| compound | space group | system | method | remark | result |
|---|---|---|---|---|---|
| 4H-SiC | P63mc | B on C's site next to Cl on C's site, 4H polytype, charge +2, on the C site with 4 Si at 1.88 to 1.90 Å and the C site with 4 Si at 1.89 Å | r²SCAN | such values missed their lab check; the frozen core may make Si's shifts 10 to 20% too large | initial-state Si 2p BE shift vs. pristine bulk (one atom, 1.4 Å from defect center) 0.82 eV; average change in silicon 2p binding energy from its perfect-crystal value for 2 atoms 2.5 Å from the defect center (initial-state approximation) 0.05 eV; average change in silicon 2p binding energy from its perfect-crystal value for 2 atoms 2.7 Å from the defect center (initial-state approximation) 1.65 eV; initial-state Si 2p BE shift vs. pristine bulk (one atom, 3.3 Å from defect center) 0.08 eV; initial-state Si 2p BE shift vs. pristine bulk (one atom, 3.7 Å from defect center) 1.64 eV; initial-state Si 2p BE shift vs. pristine bulk (one atom, 4.5 Å from defect center) 0.44 eV |
| zinc-blende SiGe | F-43m | Cu on Si's site, an ordered alloy, charge -3 | r²SCAN | such values missed their lab check; one k-point can split like atoms by about 0.3 eV; the frozen core may make Si's shifts 10 to 20% too large | average change in silicon 2p binding energy from its perfect-crystal value for 11 atoms 3.9 Å from the defect center (initial-state approximation) -0.86 eV |
| HfSiO4 | I41/amd | P on Si's site next to Si on Hf's site, charge +1 | r²SCAN | such values missed their lab check; the frozen core may make Si's shifts 10 to 20% too large | initial-state Si 2p BE shift vs. pristine bulk (one atom, 1.8 Å from defect center) 3.04 eV; average change in silicon 2p binding energy from its perfect-crystal value for 2 atoms 4.1 Å from the defect center (initial-state approximation) 0.59 eV; initial-state Si 2p BE shift vs. pristine bulk (one atom, 4.3 Å from defect center) 0.66 eV |
| zircon-type ZrSiO4 | - | V_O-Y_Zr pair, charge state -1 | r²SCAN | such values missed their lab check; the frozen core may make Si's shifts 10 to 20% too large | initial-state Si 2p BE shift vs. pristine bulk (one atom, 2.4 Å from defect center) -0.89 eV; initial-state Si 2p BE shift vs. pristine bulk (one atom, 3.0 Å from defect center) -0.41 eV |